According to SCAN+rVV10, Ca2Nb2SnGe (Cmcm) has a calculated energy gap of 0.00 eV.